DFT results

Crystal  System  Functional  Quadrupole coupling eQVzz/h of ¹¹⁵In [MHz]  Net spin on the atom (in its Voronoi cell) [electrons]
cubic In₂O₃  nearest-neighbor Mg_In–Mo_In pair, charge +1, spin 1/2, on the In site with 6 O at a mean 2.18 Å and the In site with 6 O at a mean 2.19 Å, about C1 symmetry, nucleus: In with 6 O at 2.10 to 2.39 Å, 3.39 Å from the atom with the most spin  PBEsol on HSE06 geometries  -97.9  0.002